DFT results

Formula	Symmetry	Functional	Remark	Formation energy per atom [eV atom⁻¹]
Pb$_2$CGe	R3m, rhombohedral	WC	doubtful: it includes the strain energy of another functional's geometry	1.04
Sr$_3$CoFe$_2$O$_6$	P4/mmm, tetragonal	r²SCAN+rVV10	-	-2.20
ScPtAgGa	F-43m	DFT-PBEsol	-	-0.59
Pb$_3$CGe$_2$	P3m1, trigonal	LAK	-	0.76